Simulation summary

| Compound | Case | Functional | Remark | log10 of the prefactor of the reaction from the adsorbed state in s⁻¹ at 250 °C | log10 of the forward rate constant from the adsorbed state (s⁻¹) at 250 °C |
|---|---|---|---|---|---|
| clean (0001) facet of Ru | reaction [C6H17N2Si]* + Ru(chd)(CO)3 → [C6H17N2Si]Ru(chd)(CO)2* + CO (Ru(chd)(CO)3 = tricarbonyl(1,3-cyclohexadiene)ruthenium) at a full inhibitor layer of bis(dimethylamino)dimethylsilane (bound by SiMe2(NMe2)2 → SiC6H17N2* + ½ H2; 1.9 per nm²), 1.57 nm² cell, gas at 10 Pa | transition-state theory on r²SCAN+rVV10 | not checked against measurements; a spectator ligand has slipped on or left its metal; from a constrained structure, not a true saddle; the true top may be higher; with estimated vibrations | 10.2 | -8.4 |
| amorphous SiO2 with 4.1 OH per nm² | reaction SiMe2(nBu)(NMe2) → SiC8H21N(H)* (in which the surface's O-H bond parts, with what it took from the surface in brackets; SiMe2(nBu)(NMe2) = butyl(dimethylamino)dimethylsilane), 1.45 nm² cell, gas at 10 Pa | transition-state theory on r²SCAN+rVV10 | this method missed its lab check on sticking probabilities; one patch of a glass that a learned potential made; the saddle may be that of another motion; the slab has a lower form | 13.3 | 9.1 |